Calculated properties

With r²SCAN on HSE06 geometries, we obtain for the P–Ti complex (P_Si–Ti_Si) in β-silicon nitride (charge -2, spin 1/2, about C1 symmetry, nucleus: Si with 4 N at 1.69 to 1.76 Å, 3.02 Å from the atom with the most spin) a net spin within the atom's Voronoi cell of 0.025 electrons.

Calculations on N on O's site next to Si on Hf's site in HfZrO4 (Pc) (polar orthorhombic phase, Hf and Zr in alternate (001) planes, charge +2, spin 1/2, on the O site with 2 Hf and 2 Zr at a mean 2.19 Å, about C1 symmetry, nucleus: O with 1 Hf at 2.07 Å and 2 Zr at 2.11 to 2.18 Å, 2.51 Å from the atom with the most spin) with r²SCAN on HSE06 geometries (remark: in a test radical the isotropic part was over 25% off the all-electron value) yield a ¹⁷O Fermi contact term of -29.2 MHz and an anisotropic ¹⁷O hyperfine coupling constant b (A∥ = a + 2b) of -10.9 MHz.

With rev-vdW-DF2//r²SCAN+rVV10, we obtain for pyridine adsorbed on Si(111), with one F on each top Si atom (0.87 intact molecules per nm²) (remark: not checked against measurements; an idealized termination) an adsorption energy (negative if bound) of -0.39 eV.

Calculations on the Mg–Sn complex (Mg_Hf–Sn_Hf) in m-hafnium oxide (charge -1, spin 1/2, about C1 symmetry, nucleus: O with 3 Hf at 2.03 to 2.16 Å, 2.81 Å from the atom with the most spin) with DD-PBE0 on HSE06 geometries (remark: this charge is never the stable one) yield a ¹⁷O Fermi contact term of -6.70 MHz, an anisotropic ¹⁷O hyperfine coupling constant b (A∥ = a + 2b) of -7.02 MHz, a ¹⁷O quadrupolar coupling constant C_Q of -1.10 MHz and a net spin within the atom's Voronoi cell of 0.039 electrons.

Calculations on N on O's site next to interstitial Li in alpha-quartz SiO2 (P3221) (net spin 1 μB at charge -1 and 0 μB at charge -2, in a metastable form at charge -2) with HISS (remark: one charge is never the lowest (negative U); a lower electronic state was found; the pair isn't bound at some charges; such values missed their lab check) yield a reorganisation energy λ for q = -1, starting at the q = -2 equilibrium geometry of 2.48 eV, a S_HR in charge state -1, from the geometry of charge state -2 of 81, an energy of the effective phonon mode at charge -1, 1D configuration coordinate for the -1/-2 transition of 28 meV, a reorganisation energy λ for q = -2, starting at the q = -1 equilibrium geometry of 2.27 eV, a S_HR in charge state -2, from the geometry of charge state -1 of 47 and an energy of the effective phonon mode at charge -2, 1D configuration coordinate for the -1/-2 transition of 43 meV.

With HISS, we obtain for an S vacancy with added O near the interface of amorphous HfO2 on monolayer WS2 (1.5 Å into the monolayer WS2 from interface 1) (remark: one site in one model; not checked against measurements) a passivation reaction energy (negative if exothermic) exchanging atoms with O2 molecules at a Fermi level at mid-gap of monolayer WS2 of -4.44 eV and a passivation reaction energy (negative if exothermic) from H2O, releasing H2 (Fermi level at mid-gap of monolayer WS2) of -1.68 eV.

Calculations on gaseous RuCpH(CO)2 (name: dicarbonyl(cyclopentadienyl)hydridoruthenium) with binary-encounter-Bethe (BEB) theory on G0W0 levels//ωB97X-D3(BJ) (remark: not checked against measurements) yield a maximum total electron-impact ionization cross section of 24.0 Å² and an energy of the electron-impact ionisation cross-section maximum of 78 eV.

With r²SCAN on r²SCAN+rVV10 geometries, we obtain for one Kr atom in La2Si2O7 in the amorphous state (remark: not checked against measurements; a learned potential made the glass; in some cells a lower path may be missing, or the top is approximate, as no saddle converged, or what the saddle joins is unconfirmed, or one of the path's saddles is unconfirmed, so the barrier may be too low, or the energy may include a settling of the glass, or the gas only turns or shifts at the saddle) a median percolation barrier for permeation through 5 glass cells, each measured from the free gas of 3.73 eV.